formula  space group  case  functional  remark  computed widest band gap in the vicinity of the Fermi level [eV]  computed E_LUMO − E_HOMO [eV]
TeI4  P-1  Se substituting for I (1-fold site), 1 in 24  rVV10  doubtful: the moment doesn't fit the electron count, so bands are partly filled on this k-mesh  0.891  0.000
Sc2InN3  Pmmm, orthorhombic  -  HSE06 hybrid DFT  -  1.775  1.775